- CaCu4As2 (space group R-3m): r²SCAN V/N 15.8 Å³ per atom
- Ti₃Pd₂ (space group I4/mmm): r²SCAN theoretical density 7.50 g/cm3, formation energy ΔEcp relative to the most competing phases 15 meV/atom, E_coh 4.93 eV per atom, Fermi-level density of states 0.75 per eV per atom